Calculated properties

Crystal, Space group, Method, Lowest optical phonon at Γ (negative if imaginary) by r2SCAN+U [cm⁻¹], Highest phonon at Γ without the LO shift by r2SCAN+U [cm⁻¹], Lowest phonon among the waves that double the cell (negative if imaginary) by r2SCAN+U [cm⁻¹], "Most imaginary phonon (negative, or 0 if there is none) by r2SCAN+U [cm⁻¹]", Top of the phonon spectrum by r2SCAN+U [cm⁻¹], Mean phonon frequency by r2SCAN+U [cm⁻¹]
ZnCrF₆, R3̄, "harmonic phonons (r2SCAN+U, with PBEsol+U's Born charges)", 127, 643, 66, 0, 717, 299